Calculated properties

[r2SCAN+U+rVV10 shifted to the HSE06 gap] CrF5 (C2/c, monoclinic): refractive index along the c axis at 589 nm = 1.82, real part of the refractive index for E ∥ b at 589 nm = 2.07, RI (589 nm, ⊥ bc plane) = 2.15
[r2SCAN meta-GGA] brannerite-type V2CuO6 (C2/m, monoclinic): ΔEf = -2.12 eV/atom
[r2SCAN meta-GGA] Zn2AuTi3 (P4/mmm, tetragonal): average Bader charge of Ti = 1.11 e, average Bader charge of Au = -1.25 e, average Bader charge of Zn = -1.04 e
[r2SCAN meta-GGA] ZrWAl (Imma): ρλ along the worst axis = 13.2 ×10⁻¹⁶ Ω m²